Simulation summary

Task: estimate the PBEsol result for a two-dimensional crystal of SbGaSe2Te (remark: doubtful).
Answer: ionization potential 5.41 eV

Task: estimate the PBEsol result for the (010) surface of Sr2Cu2HfSe5 [C2/m] (4.0 Å film).
Answer: ionization potential 5.09 eV